DFT results

1. CoI4Rb2 [#11], neutral I interstitial, supercell size: 28 atoms: PBEsol M_tot per cell 11 μB, maximum site-projected spin moment 2.247 μB
2. ordered Sn0.5Ge0.5 [#8], neutral Ge on the Sn site (next to 3 Ge and 1 Sn), supercell size: 36 atoms, chemical potential limit: Ge-rich: PET-MAD-S 1.6 (machine-learned potential) E_f 0.22 eV
3. SnGe3S2Se2 [R3m], (11-20) surface, 3.9 Å film: r2SCAN electron affinity (EA) 3.80 eV
4. Cd2STe4Zn3 [#8]: r2SCAN lattice parameter a 7.522 Å, cell length b 4.343 Å, lattice parameter c 18.08 Å